Calculated properties

With r2SCAN meta-GGA, we obtain for an O atom (bonded to 1 In, 1 Ga and 2 Zn; 3.48 Å from the defect) at an O vacancy holding one H (charge +1; as H on metal; the missing O was bonded to 1 In and 3 Zn; nearest metals Zn at 1.9 Å, Zn at 2.0 Å, In at 2.0 Å, Zn at 2.8 Å and Zn at 3.3 Å) in amorphous InGaZnO$_4$ (remark: not checked against measurements; a learned potential made the glass; includes a lasting rearrangement of the glass; without the cell's charged background, about 0.2 eV higher per unit of positive charge; with the core hole its sign may differ) an initial-state O 1s binding-energy shift (relative to its element's mean in the defect-free film) of 0.11 eV and an initial-state O 1s binding-energy shift (relative to the same atom without the defect) of -0.01 eV.